Calculated properties

Within r2SCAN shifted to the HSE06 gap, TaZrBiO6 (space group P-31c) is found to have a direct absorption edge (α = 1 μm⁻¹) of 4.10 eV, a calculated energy difference ΔE (absorption onset minus band gap) of 0.59 eV, a direct absorption edge (α = 10 μm⁻¹) of 4.66 eV, an absorption coefficient at 589 nm from direct transitions of 0.00 per μm and an ideal solar conversion efficiency of a 0.5 micron thick PV cell without phonon-assisted absorption of 0.0 %. Within r²SCAN, D022 tantalum trialuminide (space group I4/mmm) is found to have a mean Bader atomic volume of tantalum of 24.1 Å^3 and a mean Bader atomic volume of aluminum of 12.8 Å^3. CdMgTe2 (space group P3m1) was studied in r2SCAN+rVV10 shifted to the HSE06 gap, where its RI (long-wavelength limit) equals 2.77, its ε∞ equals 7.70, its 589 nm refractive index equals 3.21, its long-wavelength birefringence equals 0.134, its 589 nm birefringence equals 0.227 and its direct absorption edge (α = 1 μm⁻¹) equals 1.95 eV. La5GaTe4 (space group I4/m) was studied in r2SCAN+rVV10, where its unscreened plasma frequency equals 3.01 eV, its square root of the mean-square Fermi velocity equals 5.20 ×10⁵ m/s, its resistivity–mean free path product (ρλ) equals 28.9 ×10⁻¹⁶ Ω m², its smallest intraband plasma frequency equals 2.85 eV, its maximum plasma energy ħω_p equals 3.30 eV and its best-axis ρλ equals 24.0 ×10⁻¹⁶ Ω m². Within r2SCAN+rVV10, HgBr (space group I4/mmm) is found to have a Hg–Hg nearest-neighbor distance of 2.58 Å and a minimum Hg–Br interatomic distance of 2.59 Å. NiMn3Hf4 (space group P2/m) was studied in r²SCAN, where its unscreened plasma frequency equals 2.32 eV, its square root of the mean-square Fermi velocity equals 2.11 ×10⁵ m/s, its resistivity–mean free path product (ρλ) equals 21.2 ×10⁻¹⁶ Ω m², its smallest intraband plasma frequency equals 1.59 eV, its maximum plasma energy ħω_p equals 3.14 eV and its best-axis ρλ equals 12.9 ×10⁻¹⁶ Ω m². Within r²SCAN, TiCuAu4 (space group Pmmm) is found to have a Fermi-level density of states of 0.51 per eV per atom. C17H19NO2S (space group Cc) was studied in r2SCAN+rVV10, where its density of states effective mass for electrons equals 11 mₑ, its effective density of states in the conduction band at 300 K equals 9.3e+20 cm⁻³, its energy separation to the next conduction band equals 0.00 eV, its hole density-of-states effective mass equals 19 mₑ, its valence band effective density of states Nv at 300 K equals 2e+21 cm⁻³ and its E(VB) − E(VB−1) equals 0.00 eV.